Calculated properties

Task: estimate the HSE06@PBE result for the (010) face of In<sub>2</sub>AlAs<sub>3</sub> (Imm2, orthorhombic) (slab thickness = 6.3 Å).
Answer: E<sub>vac</sub> − E<sub>CBM</sub> 4.2 eV

Task: estimate the DFT-LDA result for the (100) surface of ZrIn3 (I4/mmm) (10.6 Å film).
Answer: electron work function 4.4 eV

Experiment gives Fe5Ge3 (B8_2, P63/mmc) an ordered moment of 2.4 μB (for Fe, 0 K, 2c site).
Q: What does DFT (PBEsol) give for Fe<sub>5</sub>Ge<sub>3</sub> (C2/c, monoclinic)?
A: The electronic density of states near the Fermi level (within about 0.4 eV) is 0.911 states/eV per atom, the near-E<sub>F</sub> spin polarization is -42.66 % and the largest local spin magnetic moment μ<sub>spin</sub> is 1.961 Bohr magnetons.

Q: What does DFT-LDA give for Ti<sub>Mg</sub> in AlB2-type magnesium diboride (P6/mmm, hexagonal) (substituted fraction x = 1/8)?
A: The substitutional energy is -2.3 eV.

Q: What does r2SCAN+D3(BJ)-ATM give for La<sub>Y</sub> in YDS (P2<sub>1</sub>/m, monoclinic) (substituted fraction x = 1/8) (remark: doubtful: the cell isn't fully relaxed)?
A: The substitutional energy is 0.5 eV.

Q: What does DFT (PBEsol) give for neutral Zn<sub>Pt</sub> in RhPt<sub>2</sub>Zn (Cmmm, orthorhombic) (relative to the pure elements, supercell of 32 atoms)?
A: The formation energy is -0.1 eV.

Q: What does r2SCAN meta-GGA give for Sb<sub>Ge</sub> in MgYGe (I4/mmm, tetragonal) (substituted fraction x = 1/10)?
A: The electronic density of states near the Fermi level (within about 0.4 eV) is 0.302 states/eV per atom.

Q: What does r2SCAN meta-GGA give for calcium gallate (Fd-3m, cubic)?
A: The theoretical largest eigenvalue gap in the neighborhood of the Fermi level is 3.475 eV and the theoretical HOMO-LUMO gap is 3.475 eV.